r²SCAN+rVV10//rev-vdW-DF2 predicts that dissociation of adsorbed CH₃NH into CH₃N* and H* on Al-terminated Ni₂Al₃(101̄1) (remark: the same calculation in rev-vdW-DF2 missed its lab check) has an activation barrier from the adsorbed reactant of 1.60 eV.
rev-vdW-DF2 gives HCOOH* → CHOH* + O* on Ru(0001) precovered with 2.9 CH₂CHCH₂/nm² (1.02 nm² surface supercell) (remark: not checked against measurements; an adsorbed state may be short-lived) a reaction energy (each species adsorbed separately) of -0.38 eV.
DD-r²SCAN gives the B_Al–Hᵢ center in 2H-AlN (net spin moment: 1 μB for charge 0, 0 μB for charge -1, metastable defect configuration for charge 0) (remark: one charge is never the lowest (negative U); from an extrapolated curve; such barriers missed their lab check, and real ones can be far lower) a classical capture barrier from the configuration-coordinate curves (hole capture at charge -1) of 0.82 eV.
r²SCAN (VASP) gives H interstitial at the (111) intrinsic stacking fault in C (Fd3̄m) (q = +1) (remark: not checked against measurements; a relaxation didn't converge) a segregation energy (on the lowest site in the fault, negative if bound) of -0.194 eV.
r²SCAN ΔSCF on HSE06 geometries predicts that an As atom (bonded to 1 S at 2.39 Å, 1 Ga at 2.60 Å and 1 In at 2.69 Å; bonded to the added S; 0.9 Å into the In0.5Ga0.5As from the interface) at an As dangling bond (backed by one As, one Ga and one In) with S in place of the As (charge 0; 1.3 Å into the In0.5Ga0.5As from the interface) in a stack of overlayer of Al₂O₃ on (001)-oriented In₀.₅Ga₀.₅As terminated by arsenic atoms (remark: atoms' shifts narrowly missed their lab check; one small model of the interface; the alloy is an ordered stand-in) has a core-level As 3d binding-energy shift (relative to the mean line inside the In0.5Ga0.5As without the defect) of 0.48 eV.
HISS gives the Si_Ga–Va_In center in InGaZnO₄ (P2/m) (cation-ordered model, 6-fold O-coordinated In site, mean neighbour distance 2.19 Å, spin moment 1 μB at charge -1 and 0 μB at charge -2) a mass-weighted displacement ΔQ between the charge states (-1/-2) of 3.26 amu^½ Å and a largest displacement of an atom between the charge states (-1/-2) of 0.21 Å.
r2SCAN gives Hf on Si's site in MoSi2 (I4/mmm) (remark: not checked against measurements; may not be converged with the cell's size) a solution energy (against bulk Hf and bulk Si) of 1.69 eV.
r²SCAN+rVV10 predicts that the band of the O-H stretch of weakly hydrogen-bonded OH bonded to Si (the lower in wavenumber of 2 such; 2 modes per cell) at the reacting site after the step O-SiMe3* + AlCl3 → O-AlCl2* + SiMe3Cl (earlier: SiMe3(NMe2) binds at O-H and loses NMe2 as HNMe2) on α-cristobalite SiO2(101) with 4.9 single silanols per nm² (1.6 nm² cell) (remark: not checked against measurements; the product may have lower forms) has an infrared intensity (per cell, field normal to the surface) of 140 km/mol.
r²SCAN with semicore states predicts that a Ga atom (bonded to 4 O at 1.83 to 1.88 Å) in amorphous In-Ga-Zn-O (In:Ga:Zn = 2:1:3) (pristine structure from quench run 3) (remark: such values missed their lab check; a learned potential made the glass) has a quadrupole coupling C_Q of ⁷¹Ga of 12.9 MHz.
DD-RSH-CAM gives Sn on Ti's site in rhombohedral BaTiO3 (R3m) (remark: this charge state isn't settled) a distance from the Sn atom to its nearest neighbour, O (charge +2) of 1.94 Å, a displacement of the Sn atom from the lattice site (charge +2) of 0.18 Å, a distance from the Sn atom to its nearest neighbour, O (charge +1) of 2.05 Å, a displacement of the Sn atom from the lattice site (charge +1) of 0.13 Å, a distance from the Sn atom to its nearest neighbour, O (charge 0) of 2.04 Å and a displacement of the Sn atom from the lattice site (charge 0) of 0.13 Å.
r²SCAN+rVV10 gives Zn/Ta-substituted CaTiO₃ in the perovskite structure (1 Ti-site Zn and 2 Ti-site Ta per 8 f.u.) (relaxed to zero stress, lowest-energy configuration sampled, SG P1) (remark: not checked against measurements) a share of O in the valence band edge of 0.71, a share of Zn in the valence band edge of 0.24 and a share of Ti in the conduction band edge of 0.93.
ωB97M-V with measured sublimation enthalpies gives the reaction Mo(C6H6)2(g) → Mo(s) + C6H6(g) + 3 C2H2(g) (remark: this method missed its lab check) a reaction enthalpy at 298 K of 4.35 eV.
r²SCAN on r²SCAN+rVV10 geometries gives a surface Al atom (bonded to 7 Al, and to Cl and Ta of the adsorbate; 0.3 Å above the adsorbate-free surface's top heavy atom) beside intact adsorbed TaCl5 on bare (111)-oriented aluminum surface (adsorption density 0.91 nm⁻²) a Bader charge of Al (ground state) of 0.67 e and a Bader charge of Al (with the core hole, counting its charge) of -0.55 e.
PBE0-D3(BJ)//ωB97X-D3(BJ) gives the gas-phase oxygen transfer IrCl3 + N2O → IrOCl3 + N2 (remark: the same calculation in ωB97M-V missed its lab check on activation energies; strong spin-orbit coupling is left out; a far lower saddle may exist) an activation enthalpy at 298 K (from separated reactants, singlet path) of 95.3 kJ/mol.
ωB97X-D3(BJ) gives the product complex of the gas-phase reaction Ta(N(CH3)2)5 + SiH3OH → Ta(N(CH3)2)4(OSiH3) + HN(CH3)2 (singlet; second reactant: a molecular model of a lone silanol, in its smallest model; surface modeled: silica) a H-N distance (bond that the reaction forms) of 1.02 Å and a H-N Mayer bond order (bond that the reaction forms) of 0.93.
LAK on r²SCAN geometries gives a Ga atom (bonded to 4 O at 1.84 to 1.91 Å) in amorphous In-Ga-Zn-O (In:Ga:Zn = 1:4:1) (pristine structure from quench run 5) (remark: such values missed their lab check; a learned potential made the glass) a quadrupole coupling C_Q of ⁷¹Ga of -14.6 MHz.